CoCrIr6 [P4/mmm]
functional: r²SCAN
interband part of Im ε(ω) at a photon energy of 3 eV: 22
interband part of Im ε(ω) at a photon energy of 5 eV: 7.7

YRh2Al [Fm-3m]
functional: r²SCAN
interband part of Im ε(ω) at a photon energy of 3 eV: 11
interband part of Im ε(ω) at a photon energy of 5 eV: 7.0

Ba2LaPd4Sn3 [P-4m2]
functional: r²SCAN
interband part of Im ε(ω) at a photon energy of 0.5 eV: 56
interband part of Im ε(ω) at a photon energy of 0.75 eV: 33
interband part of Im ε(ω) at a photon energy of 1 eV: 26
interband part of Im ε(ω) at a photon energy of 1.25 eV: 24
interband part of Im ε(ω) at a photon energy of 1.5 eV: 19
interband part of Im ε(ω) at a photon energy of 2 eV: 11

BaSbSn [P-6m2]
functional: r2SCAN+rVV10
interband part of Im ε(ω) at a photon energy of 0.5 eV: 12
interband part of Im ε(ω) at a photon energy of 0.75 eV: 19
interband part of Im ε(ω) at a photon energy of 1 eV: 20
interband part of Im ε(ω) at a photon energy of 1.25 eV: 14
interband part of Im ε(ω) at a photon energy of 1.5 eV: 13
interband part of Im ε(ω) at a photon energy of 2 eV: 16